Computed values

Compound & Space group & Case & Method & Result \\
\hline
AuCOBr & Pmmn, orthorhombic & - & r2SCAN+D3(BJ)+SOC & V/N 24.3 Å^3/atom \\
Sr2IrPtCN & F222 & - & MS-B86bl & V/N 19.6 Å^3/atom \\
VIr2Rh & P4/mmm & +1% biaxial strain in the (110) plane & r²SCAN & lattice parameter along the a axis 3.818 Å; lattice parameter c 3.812 Å; volumetric mass density 16.09 g/cm3; mean nearest-neighbour distance 2.679 Å; shortest V–neighbor distance in the first coordination shell 2.679 Å; maximum first-shell V–neighbour separation r$_{max}$ 2.720 Å \\
TaMoN$_2$ & P321, trigonal & - & GGA-PBEsol & formation enthalpy -0.86 eV/atom \\